Computed values

We ran RPBE ΔSCF on r2SCAN+rVV10 geometries on a surface Ta atom (bonded to 6 N; 1.2 Å below the surface's top heavy atom; one of 12 alike) of θ-TaN(0001), with a full layer of NH in the places of the next N (remark: its lab check passed, but had no case like this; an idealized termination; the slab is probably too thin, so it may be 0.4 eV off; its calibration, in a metal, may not carry over) and found that its Ta 4f7/2 core-electron binding energy (CEBE) from E_F on a scale anchored to one measured line is 22.18 eV.
When vacancy-mediated F diffusion on the O sublattice in rutile germanium(IV) oxide (path: the lowest for long-range travel along one line, charge +3) is calculated with HSE06 (remark: the pair may not be bound; a rival form or path lies close; not checked against measurements), the lowest eigenvalue of the saddle-point elastic dipole tensor relative to the orientation-averaged ground state (positive for lattice expansion) is -8.9 eV, the intermediate principal value of the saddle-point elastic dipole tensor relative to the orientation-averaged ground state (positive = expansive) is 8.0 eV and the ΔP_max, largest principal elastic dipole of the transition state after subtracting the orientation-averaged ground-state dipole (positive for dilatation of the crystal) is 16.0 eV.
When the electron-induced heterolytic cleavage MoH5 → MoH4⁺ + H⁻ with isomerization of the cation in the gas phase is calculated with PBE0-D3(BJ)//ωB97X-D3(BJ) (remark: not checked against measurements), the thermochemical reaction threshold ΔE(0 K) is 9.35 eV.
We ran transition-state theory on PBEsol with r2SCAN+rVV10's prefactor on a single Cu adatom at an A-type step on Cu(111) with Ag in every other edge site (remark: the same calculation in r2SCAN+rVV10 missed its lab check on barriers; the added element's arrangement is assumed) and found that its jump rate per path parallel to the step at its foot, 25 °C is 2.3e+07 s⁻¹, its jump rate per path parallel to the step at its foot, 100 °C is 2.4e+08 s⁻¹, its jump rate per path parallel to the step at its foot, 250 °C is 3.7e+09 s⁻¹ and its jump rate per path parallel to the step at its foot, 400 °C is 1.7e+10 s⁻¹.
When wurtzite AlN with Zn on 8.33% of the cation sites and Si on 8.33% of the cation sites ((0001) film at -3% biaxial strain, one quasi-random Al40Zn4Si4N48 cell) is calculated with HSE06 on r2SCAN+rVV10 geometries (remark: this method missed its lab check), the theoretical bandgap (counting any defect levels) is 4.9 eV.
We ran optB86b-vdW on r2SCAN geometries on Co migration by the vacancy mechanism in RuTi in Pm-3m (on Ru's site, paired with a vacancy of Ru) and found that its magnetic moment of the cobalt atom in the minimum-energy configuration is 0.0 μ_B.
When the gas-phase dissociative electron attachment e⁻ + NF2Br → NF2 + Br⁻ is calculated with r2SCAN-D4//ωB97X-D3(BJ) (remark: not checked against measurements), the thermochemical reaction threshold ΔE(0 K) is -2.30 eV.
We ran r2SCAN on r2SCAN+rVV10 geometries on one He atom in Si2N2O in non-crystalline form (remark: not checked against measurements; a learned potential made the glass) and found that its median of E_TS − E_gas for permeation over 5 cells (TS: highest point of the easiest path through the glass, gas: free-gas reference state) is 0.98 eV and its 5-cell median of the bottleneck energy on the easiest diffusion path through the glass, relative to the most stable site is 0.87 eV.
We ran LC-ωPBE-D3(BJ)/SMD//B3LYP-D4 on OH⁻-induced Si–C bond scission in SiF3–CH3 (low-k OSG cluster model) in aqueous solution (explicit solvation by 2 further H2O, 1 mol dm⁻³ etchant, by an associative mechanism) (remark: this method missed its lab check; the change with temperature is unreliable) and found that its log10 k (Eyring, per bond, k in s⁻¹, 80 °C, 1 M etchant) is -8.0.
When substitutional Li (Li_Ge) in Ge (germanium) (q = -3, Li displaced from the lattice site on relaxation, similar to a vacancy–interstitial complex, without phonon–carrier scattering) is calculated with PBEsol (partly with r2SCAN force constants) + T-matrix and Boltzmann transport (remark: the same calculation in r2SCAN missed its lab check on dopants that give free carriers; rough, as it's largely extrapolated to long waves; rough, as its electronic state depends on the k-points; the host's gap nearly or wholly closes in this functional; rough, as a distortion around the defect is nearly unstable; the force constants are rough; sensitive to a small gap between the defect's levels), the κ_L at 300 K with 1 × 10²¹ defects/cm³ is 5.69 W m-1 K-1.
When cubic SiC (3C, F-43m) with 3.12% of the carbon atoms replaced by tellurium (1.5×10²¹ cm⁻³) (periodic dopants in charge state q = 0, undoped lattice parameters from r2SCAN, w/o SOC) is calculated with r2SCAN (remark: not checked against measurements), the change in VBM energy due to doping, with the host atom cores as reference is 0.052 eV, the Bloch character retained by the valence band edge is 88 %, the Te-projected weight of the valence-band edge is 11 %, the CBM energy of the doped crystal relative to the pristine CBM, after alignment at the host cores is -0.215 eV, the band-unfolding weight of the CBM state is 97 % and the atom-projected weight of Te at the conduction band edge E_C is 4.3 %.
When Rh(CH2CHCH2)3(a) → Rh(CH2CHCH2)2(a) + CH2CHCH2(a) on Rh(111) precovered with 5.7 × 10¹⁴ NH/cm² (surface cell area 1.57 nm²) is calculated with harmonic transition-state theory on RPBE//rev-vdW-DF2 (remark: no saddle, and the path may rise further; may be too fast, as any rise to the separated fragments isn't counted; the reactant is unbound in this method, so this means little), the log10 of the forward rate coefficient in s⁻¹ at 200 °C is -3.4, the log10 of the forward rate coefficient in s⁻¹ at 300 °C is -0.6 and the log10 of the forward rate coefficient in s⁻¹ at 400 °C is 1.4.